First-principles data

| Compound | Symmetry | Case | Method | Remark | Result | measured |
|---|---|---|---|---|---|---|
| SnGeHf2O8 | Cmm2 | at 8 GPa | GGA-PBE | - | longest Ge–neighbour distance in the first coordination sphere 1.931 angstrom; volumetric change -3.620 % | - |
| Ti3TaSi2Ge2 | Pmmm | - | TPSS | - | computed energy gap 0.0 eV | - |
| monoclinic Fe<sub>2</sub>Ni<sub>5</sub> | C2/m | - | SevenNet-l3i5 (machine-learned potential) | - | atomic volume 11 Å³ per atom | - |
| monoclinic SnCrO<sub>5</sub> | Pm | - | GGA-PBEsol | - | mass density 4.912 g/cc; average distance from each atom to its closest neighbor 1.793 angstrom; unit-cell parameter a 3.636 angstrom; unit cell dimension b 3.489 angstrom; lattice constant c 6.690 angstrom; lattice parameter β (conventional cell) 93.06 degrees | - |
| ZrTi2V2N5 | Immm | - | GGA-PBE | - | atomic volume 10 Å³ per atom | - |
| hexagonal TaNb<sub>6</sub>N<sub>7</sub> | P-6m2 | under biaxial strain of -1.2% in the (0001) plane | GGA-PBE | - | lattice strain perpendicular to the (0001) planes 0.459 % | - |
| Hf3VO8 | Cmmm | - | GGA-PBE | - | magnetic moment 0.1 μ_B/atom | - |
| beta-tungsten diphosphide | - | +2.4% equibiaxial strain in (001), other strain components zero | GGA-PBE | - | density of states N(E) averaged over approximately E<sub>F</sub> ± 0.2 eV 0.212 states/eV per atom; strain-induced change in total energy 23.50 meV per atom; half-trace of the in-plane stress tensor (compression negative) 10.02 GPa | - |
| trigonal ordered Ge<sub>0.0625</sub>Si<sub>0.9375</sub> | P3m1 | +1.2% shear deformation between [0001] and [11-20] | CHGNet 0.3.0 (machine-learned potential) | - | strain-induced change in total energy 0.314 meV per atom; shearing stress (τ) 0.354 GPa | - |
| trigonal CuAgInSn | P3m1 | under biaxial strain of +2% in the (10-10) plane | MACE-MPA-0 (machine-learned potential) | - | atomic volume 23 Å³ per atom | - |
| BaPbZr2O6 | Cmmm | - | GGA-PBE | - | E<sub>f</sub> -2.9 eV/atom | - |
| monoclinic GeSb<sub>2</sub>S<sub>2</sub>Te<sub>2</sub> | Cm | - | PET-OMat-S (machine-learned potential) | without LO-TO splitting | ω<sub>max</sub>(Γ) 310 cm-1 | - |
| monoclinic arsenic(III) selenide | C2/m | - | PBE+rVV10L | - | conduction-band effective mass 0.21 m_0 | As2Se3 (phase not stated): electron mass 0.36 m_e |
| trigonal GeSi<sub>3</sub>C<sub>3</sub>Sn | P3m1 | uniaxial [1-100] strain of +0.5% | MACE-MPA-0 (machine-learned potential) | doubtful: it relaxed to a cell whose proportions differ from the given one's by over 8% | strain-induced change in total energy 0.138 meV per atom; uniaxial stress (+ tensile, − compressive) 0.637 GPa | - |
| LaYO3 | P-3m1 | +1% biaxial strain in the (10-10) plane | GGA-PBEsol | - | lattice constant c 11.95 angstrom; mass density 6.218 g/cc; average distance from each atom to its closest neighbor 2.321 angstrom; minimum first-shell coordination distance d<sub>min</sub> of Y 2.246 angstrom; longest Y–neighbour distance in the first coordination sphere 2.250 angstrom; lattice strain perpendicular to the (10-10) planes -1.206 % | - |
| orthorhombic NaMgHBr<sub>2</sub> | Pmmm | - | GGA-PBEsol | - | unit-cell parameter a 3.710 angstrom; unit cell dimension b 3.761 angstrom; lattice constant c 7.443 angstrom; mass density 3.327 g/cc; average distance from each atom to its closest neighbor 2.468 angstrom | - |